Compound, Symmetry, Theory, Specific surface energy [J m-2]
(111)-oriented rock-salt PbPo surface, -, r2SCAN+rVV10, 0.44
(10-12)-oriented BaLiSb surface, #194, r2SCAN+rVV10, 0.68
(211)-oriented Al2NPtZr3 surface, #227, DFT (PBEsol), 2.25
(110)-oriented BCuTe2 surface, #122, DFT (r2SCAN), 0.34